Simulation summary

HSE06 ΔSCF on r²SCAN+rVV10 geometries run on hydroxylated monoclinic HfO2(-111), with 2.3 terminal OH and 2.3 bridging OH per nm², surface O atom (bonded to Hf, and to Hf of the adsorbate; level with the adsorbate-free surface's top heavy atom) beside the adsorbed product of the step O-H* + O-Hf(OMe)3* → (O)2Hf(OMe)2* + MeOH (earlier: Hf(OMe)4 monomer binds at O-H and loses OMe as MeOH), coverage 0.76 per nm² (remark: its lab check passed, but had no case like this; the product may have lower forms) finished: O 1s core-electron binding energy (CEBE) from the adsorbate-free substrate's vacuum level on a scale anchored to one measured line = 534.51 eV, XPS chemical shift of O 1s from the substrate component = -0.69 eV
r²SCAN+rVV10 run on bare CoSi2(111), ending in a Si-Co-Si trilayer, C atom (bonded to 3 H and N; one of 2 alike) of intact adsorbed SiMe3(NMe2), coverage 0.91 per nm² finished: C–H bond length = 1.09 Å, C–N bond length = 1.49 Å, Δz above the uppermost heavy atom of the adsorbate-free surface = 2.6 Å
DFT (PBEsol) run on the (31-42) twin boundary in hcp Ru (remark: not checked against measurements) finished: work of separation, W_sep = 5.23 J/m²
HSE06 on r²SCAN geometries run on amorphous In-Ga-Zn-O (In:Ga:Zn = 5:1:6), In atom (neighbours O at 2.04, 2.12, 2.17, 2.21 and 2.25 Å; nearest metal In at 3.13 Å; 3.01 Å from the defect) at an O vacancy holding one H (charge 0; as H on metal; the missing O was bonded to 3 In and 1 Ga; nearest metals In at 2.2 Å, Ga at 2.5 Å, In at 2.7 Å, In at 2.9 Å and Zn at 3.4 Å) (remark: not checked against measurements; a learned potential made the glass; it may ionize in a larger cell; this method's Ga and In couplings were 30 to 70% too small in two measured radicals; the isotropic part lacks core polarization; this form is never the stable one in HSE06) finished: isotropic hyperfine constant A_iso of ¹¹⁵In = 84.0 MHz, smallest-magnitude principal value of the ¹¹⁵In hyperfine tensor = 81.0 MHz, intermediate-magnitude principal value of the ¹¹⁵In hyperfine tensor = 81.0 MHz, principal hyperfine parameter Aii of ¹¹⁵In (largest in magnitude) = 91.0 MHz